{"formula": "isolated H adatom on Au(100)", "xc": "r2SCAN+rVV10", "distance to the nearest Au atom (at its lowest site) [Å]": 1.76, "height above the clean surface's outermost atom (at its lowest site) [Å]": 1.00, "Bader charge (at its lowest site) [e]": -0.06, "magnitude of its Hirshfeld spin moment (at its lowest site) [μB]": 0.00}